Calculated properties

When an O atom (neighbours Ga at 1.85 Å (which has 4 O), Ga at 1.90 Å (4 O), In at 2.20 Å (4 O); 2.97 Å from the defect) at an O vacancy (charge +1; the missing O was bonded to 1 In and 3 Zn; nearest metals Zn at 1.9 Å, Zn at 2.0 Å, In at 2.2 Å, Zn at 2.4 Å and Ga at 3.4 Å) in am-InGaZnO4 is calculated with LAK on r2SCAN geometries (remark: a learned potential made the glass; it may ionize in a larger cell; this form is never the stable one in HSE06), the N_s↑ − N_s↓ in the atom's PAW sphere is 0.012 electrons and the on-site p spin magnetisation within the PAW radius is 0.057 electrons.